DFT results

With DFT-PBE, we obtain for HfMoN2 (P-6m2) a formation energy of -0.8 eV per atom. With PET-OMat-S (machine-learned potential), we obtain for Au2Ag2In (P3m1) a formation energy of 0.0 eV per atom. With revPBE, we obtain for Mg2CeCu9 (P63/mmc) (remark: doubtful: it includes the strain energy of another functional's geometry) a formation energy of -0.1 eV per atom. With DFT-PBE, we obtain for In6P5As (R3) a formation energy of -0.2 eV per atom.